{"compound": "Ru(0001), with a quarter layer of O in hcp hollows (2×2)", "system": "recoil ejection of O from the surface, PKA: outermost O with 3 O–Ru bonds to the surface, direction: outward normal, cell: 1.01 nm², temperature: 0 K", "method": "r²SCAN molecular dynamics", "remark": "this method missed its lab check on differences between elements' cohesive energies", "threshold recoil energy E_th [eV]": 6.13, "recoil threshold energy normalised by the frozen-atom removal energy": 1.03}
{"compound": "CO2 on Ni-terminated δ-Ni2Si(100) (b < a < c setting) with 5.7 CO nm⁻² preadsorbed", "system": "simulation cell of 1.05 nm² in the surface plane", "method": "rev-vdW-DF2", "O-C bond length of the adsorbed species [Å]": 1.17}